monoclinic GaInSe3 [Cc, #9] | r²SCAN+D3(BJ)-ATM | cell volume per atom: 27.0 A^3/atom
triclinic Cd2MgSe3 [P1, #1], Bi at the Se position (BiSe) (site 1 of 6), site fraction 1/12 | r²SCAN | unit-cell parameter a: 4.328 Å | length of lattice vector b: 7.423 Å | cell length c: 11.54 Å | mean distance between the dopant and its 4 nearest neighbours: 2.833 Å | ΔV_atom/V_atom: 2.535 %
monoclinic PbHfSr2O6 (010) [P21/c, #14], 5.9 Å slab | HSE06 | mean nearest-neighbour (NN) spacing: 2.101 Å | slab thickness between the outermost nuclei: 4.965 Å | minimum nearest-neighbour distance: 1.925 Å
monoclinic MoWS2Se2 [C2/m, #12], 2D form, 2 ML | r²SCAN+D3(BJ) | ionisation energy: 5.92 eV
rhombohedral CrVTaC2 (11-20) [R3m, #160], 8.9 Å slab | r²SCAN | magnetic moment: 0.36 Bohr magnetons per atom
Sr3Ti2O6 [I4/mmm], (101) surface, 11.5 Å film | HISS | computed bandgap energy: 0.00 eV
Ag2ZnSiS4 [Pc], O substituting for S (site 2 of 4), 1 in 16 | MACE-MPA-0 (machine-learned potential) | energy of substitution: -1.80 eV
RuCo2CuAl4 [I4/mmm] | r²SCAN | unit-cell parameter a: 3.945 Å | cell length c: 12.52 Å | mass per unit volume: 6.652 g/cm^3 | mean nearest-neighbour (NN) spacing: 2.456 Å | minimum nearest-neighbour distance: 2.413 Å